Calculated properties

formula & space group & case & theory & remark & result & measured \\
\hline
orthorhombic TiWGe$_{2}$Si$_{2}$ & F222, orthorhombic & - & r²SCAN & - & bulk modulus K 161 GPa & - \\
CeC & Fm-3m & - & r²SCAN & - & bulk modulus K 122 GPa & - \\
LiNbO3 & Pca21 & window: 120 400 & r²SCAN & with a line 73% as strong at 213 cm⁻¹ & Raman shift of the strongest line from 120 to 400 cm⁻¹ 205 cm^-1 & - \\
trigonal Cu$_{2}$AuVSe$_{4}$ & P3$_{1}$, trigonal & - & HSE & - & computed energy band gap 1.61 eV & - \\
CaWN2 & P21/m & - & HSE & - & computed energy band gap 0.00 eV & - \\
(421) monoclinic PaTa$_{2}$B$_{3}$O$_{12}$ surface & C2/c, monoclinic & - & r²SCAN & - & γ$_{surf}$ 0.76 J m⁻² & - \\
hexagonal scandium monotelluride (ScTe) & P-6m2, hexagonal & - & r²SCAN & - & maximum on-site magnetic moment 0.48 μ_B; volume magnetization μ$_{0M}$ 0.20 T; absolute value of the spin polarization at E$_{F}$ 15 %; magnetic energy difference ΔE = E$_{other}$ − E$_{FM}$ (lowest-energy other order) 36 meV per magnetic atom & - \\
monoclinic lithium metaborate & - & - & r²SCAN & - & net magnetization 0.00 μB/atom & - \\
(02-21) rhombohedral PtGe$_{2}$S$_{2}$ surface & R-3, rhombohedral & - & r2SCAN+rVV10 & - & γ$_{surf}$ 0.96 J m⁻² & - \\
orthorhombic GeAsTe & Pnna, orthorhombic & temperature: 900, bands: hse06, carriers: electrons, doping: 19 & phonons at Γ and the response to a field (r2SCAN) & - & total (electronic + ionic) dielectric constant passed to AMSET 10.6; effective PO phonon energy ħω_PO 12 meV & - \\
rhombohedral Ti$_{7}$Si$_{4}$N$_{13}$ & R-3m, rhombohedral & - & r²SCAN & - & 555 nm reflectivity contrast between light polarizations 1 points & - \\
tetragonal copper aluminum ditelluride (CuAlTe$_{2}$) & I-42d, tetragonal & temperature: 300 & r²SCAN & - & r2SCAN-BTE phonon thermal conductivity at 300 K, maximised over all directions 9.84 W/m-K; isotope-pure κ$_{ph}$ at T = 300 K, averaged over directions (BTE, r2SCAN) 10.03 W/m-K; 4ph scattering rate Γ$_{4ph}$ normalised by the total rate for heat-carrying modes at 300 K (BTE with r2SCAN force constants) 16.0 %; thermal-conductivity-weighted median phonon mean free path at 300 K from r2SCAN BTE calculations 149.7 nm; κ$_{L}$ along a at 300 K (BTE, r2SCAN) 9.84 W/m-K; b-axis lattice thermal conductivity at 300 K from the Boltzmann transport equation with r2SCAN 9.84 W/m-K & thermal conductivity 0.0325 W/(cm K) (chalcopyrite) \\
cubic Cu$_{2}$Si & Fm-3m, cubic & - & G0W0@r2SCAN & - & inelastic lifetime τ of 2 eV electrons in the G0W0 approximation 7.5 fs; mean free path for inelastic scattering of 2 eV electrons at the G0W0 level 6.9 nm; mean free path for inelastic scattering of 5 eV electrons at the G0W0 level 3.2 nm; τ$_{h}$ at 2 eV (G₀W₀) 9.9 fs; hole λ$_{inel}$ (2 eV, G₀W₀) 5.7 nm & - \\
ScSbSe3 & R3m & - & G0W0@r2SCAN & - & p-type Fermi surface complexity factor N$_{v}$*K* from G0W0 1.8; m$_{h}$* (G0W0, lightest direction) 0.32 m_0; G0W0 hole effective mass along the heaviest direction 0.69 m_0; assured Fermi surface complexity factor for holes from G0W0 1.8; assured G0W0 hole DOS effective mass 0.73 m_0 & - \\
tetragonal CuGaCl$_{4}$ & P-42c, tetragonal & temperature: 300, bands: hse06, carriers: electrons, doping: 19 & strained cells' stresses (r2SCAN+U+rVV10) & - & longitudinal elastic constant supplied to AMSET 31 GPa & - \\
(110) cubic MgCd$_{3}$Se$_{4}$ surface & P-43m, cubic & - & r2SCAN+rVV10 & - & γ$_{surf}$ 0.52 J m⁻² & - \\